DFT results

Co2MnGe (space group P4/mmm) was studied in DFT-r2SCAN, where its mean atomic volume equals 11.6 A^3/atom.

orthorhombic CaYAuS3 (space group #63) was studied in DFT-r2SCAN, where its conduction-band density-of-states effective mass equals 0.80 mₑ, its effective density of states in the conduction band at room temperature equals 1.8e+19 per cm³, its energy separation between the two lowest conduction bands equals 0.07 eV, its effective mass of holes equals 0.95 mₑ, its mh* (DOS) equals 1.2 mₑ and its effective density of states for holes at room temperature equals 3.1e+19 per cm³.

Within DFT-r2SCAN, SrY2Sn2 (space group P4/mbm) is found to have an electronic density of states at the Fermi level N(EF) of 0.56 per eV per atom.

Within r2SCAN+rVV10, rhombohedral Sr3Y3MgS8 (space group #166) is found to have a real part of the dielectric function at 633 nm of 3.6 and an Im(ε) at 633 nm of 0.29.

orthorhombic LaZn2Ga (space group #38) was studied in DFT-r2SCAN (remark: metallic, and in good metals electrons carry most of the heat), where its bulk modulus divided by modulus of rigidity equals 1.66, its P-wave velocity VP equals 4.21 km s⁻¹, its transverse acoustic velocity equals 2.43 km s⁻¹, its Debye-averaged speed of sound equals 2.70 km s⁻¹, its θ_Debye equals 294 K and its minimum lattice thermal conductivity equals 0.68 W/(m·K).

Within r2SCAN+rVV10, tetragonal CsGdSe4 (space group #125) is found to have an average QTAIM charge of Cs of 0.79 e, an average QTAIM charge of Gd of 1.83 e and an average QTAIM charge of Se of -0.66 e.

Within DFT-r2SCAN, monoclinic Ba2PdAu (space group #11) is found to have a real part of the dielectric function at 633 nm of 0.69 and an Im(ε) at 633 nm of 12.

Sr3Ca3SnS8 (space group R-3m) was studied in r2SCAN+rVV10, where its average QTAIM charge of Sr equals 1.52 e, its average QTAIM charge of Ca equals 1.53 e, its average QTAIM charge of Sn equals 1.69 e and its average QTAIM charge of S equals -1.36 e.

Within r2SCAN+rVV10, orthorhombic BaY2Te4 (space group #63) is found to have a conduction-band density-of-states effective mass of 0.51 mₑ, an effective density of states in the conduction band at room temperature of 9e+18 per cm³, an energy separation between the two lowest conduction bands of 0.13 eV, an effective mass of holes of 0.69 mₑ, a mh* (DOS) of 0.82 mₑ and an effective density of states for holes at room temperature of 1.9e+19 per cm³.

monoclinic Sc2Mn3Si (space group #5) was studied in DFT-r2SCAN, where its ρ × λ (worst axis) equals 67.9 ×10⁻¹⁶ Ω m².

Within DFT-HSE06, triclinic C16H16BeN2O3 (space group #2) is found to have a calculated VBM–CBM gap of 3.20 eV.

Within DFT-r2SCAN, monoclinic Ag3SiF7 (space group #8) is found to have an average QTAIM charge of Ag of 0.79 e, an average QTAIM charge of Si of 3.41 e and an average QTAIM charge of F of -0.83 e.

Within DFT-r2SCAN, tetragonal IrPt2 (space group #139) is found to have an imaginary part of the dielectric constant due to interband transitions at 0.5 eV of 150, an imaginary part of the dielectric constant due to interband transitions at 0.75 eV of 92, an imaginary part of the dielectric constant due to interband transitions at 1 eV of 60, an imaginary part of the dielectric constant due to interband transitions at 1.25 eV of 46, an imaginary part of the dielectric constant due to interband transitions at 1.5 eV of 35 and an imaginary part of the dielectric constant due to interband transitions at 2 eV of 25.

Within DFT-r2SCAN, orthorhombic BaAuGa2 (space group #63) is found to have an average QTAIM charge of Ba of 1.24 e, an average QTAIM charge of Au of -1.19 e and an average QTAIM charge of Ga of -0.02 e.

rhombohedral TlAg2YBr6 (space group #146) was studied in DFT-r2SCAN, where its r2SCAN-calculated gap in the absence of spin-orbit effects equals 2.78 eV.

Within DFT-r2SCAN, orthorhombic Sc4O4S3 (space group #38) is found to have an energy spacing of the two uppermost valence bands of 0.78 eV.